| compound | symmetry | case | theory | remark | 295 K ordinary Hall coeff. (low field, avg. over directions, − for electrons, + for holes) [×10⁻¹⁰ m³/C] |
|---|---|---|---|---|---|
| RhSi | P21/c | r2SCAN structure, axes a < b < c | r2SCAN + Boltzmann transport with a constant mean free path | this method missed its lab check; the bands' parts of the mean Hall coefficient nearly cancel, so unequal scattering could change even its sign | 9.20 |